Simulation summary

1. protolytic ligand substitution of RhH(CO)4(g) with CH3C(O)OH(g) that produces Rh(CH3C(O)O)(CO)4(g) and releases H2(g): ωB97X-D3(BJ) length of the first reactant's rhodium–hydrogen bond undergoing reaction 1.58 Å, Mayer bond index for the Rh-H bond that reacts in the first reactant 0.78, Hirshfeld charge q_Rh in reactant 1 0.16 e, reacting H-O bond distance in reactant 2 0.97 Å, H–O Mayer bond order in the second reactant (reacting bond) 0.95